Q: What does r2SCAN meta-GGA give for Zn2Ag4Mg5 (No. 2)?
A: The shear modulus is 25.4 GPa, the Young's modulus is 67.8 GPa, the Poisson ratio is 0.33, the density is 5.82 g/cm³, the hydrostatic bulk modulus is 66.7 GPa and the universal anisotropy index is 8.5.

Task: estimate the r2SCAN meta-GGA result for Ru3ZrHf2 (No. 164).
Answer: shear modulus 102 GPa, Young's modulus 263 GPa, Poisson ratio 0.29, density 12.2 g/cm³, hydrostatic bulk modulus 204 GPa and universal anisotropy index 0.39